Crystal & Symmetry & System & Method & Remark & Result \\
\hline
In$_{3}$GaNAs$_{3}$ & Cm, no. 8 & - & DFT (PBEsol) & - & incompressibility 68 GPa \\
Y$_{5}$Cu$_{4}$Ga & P4/mmm, no. 123 & (1 1 0) slab, t$_{film}$ = 7.3 Å & DFT-LDA & doubtful: it includes the strain energy of another functional's geometry & surface energy γ 1.31 J/m² \\
GeSbTe & Pnna, no. 52 & 2D slab, 2 ML & r2SCAN+D3(BJ) & - & VBM depth below vacuum 5.19 eV \\
Sc8BiSb5 & I-4 & - & r2SCAN meta-GGA & - & cell length a 8.745 angstrom; c lattice constant 8.701 angstrom \\
Sn$_{4}$Sb$_{3}$Te & Cmmm, no. 65 & Te-site Se, 1/4 substitution & DFT-LDA & doubtful: it includes the strain energy of another functional's geometry & substitution energy E$_{sub}$ -0.26 eV \\
ordered Hf$_{0.5}$Ti$_{0.5}$N & P6$_{3}$/mmc, no. 194 & (11$\bar{2}$0) slab, t$_{film}$ = 4.6 Å & r2SCAN meta-GGA & - & density of states N(E) averaged over approximately E$_{F}$ ± 0.2 eV 0.557 states/eV per atom \\
Y$_{8}$PTe$_{4}$Se$_{3}$ & R$\bar{3}$m, no. 166 & neutral Te antisite on the Y site (next to 3 Se and 3 Te), supercell size: 32 atoms, reference: pure elements & DFT (PBEsol) & doubtful & E$_{form}$ 2.84 eV \\
Tl$_{4}$PbTe$_{3}$ & I4/mcm, no. 140 & Te-site Sb (8-fold site), 1/12 substitution & BLYP & doubtful: it includes the strain energy of another functional's geometry & substitution energy E$_{sub}$ 1.47 eV \\
Fe$_{2}$PVO$_{7}$ & - & (010) slab, film thickness ca. 8 Å, Miller–Bravais indices {11-20} in the underlying hexagonal lattice & DFT (PBEsol) & - & maximum atom-resolved spin moment 3.373 μB \\
ordered Cd$_{0.2}$Zn$_{0.8}$S$_{0.8}$Se$_{0.2}$ & I$\bar{4}$m2, no. 119 & Se-site I, 1/5 substitution & DFT-LDA & doubtful: it includes the strain energy of another functional's geometry & substitution energy E$_{sub}$ 1.53 eV \\
MgAc$_{2}$O$_{4}$ & I4/mmm, no. 139 & (1 0 0) slab, t$_{film}$ = 3.9 Å & SOGGA & - & calculated direct band gap 2.651 eV \\
YPtAu2 & I-4m2 & - & r2SCAN meta-GGA & - & density of states N(E) averaged over approximately E$_{F}$ ± 0.4 eV 0.325 states/eV per atom \\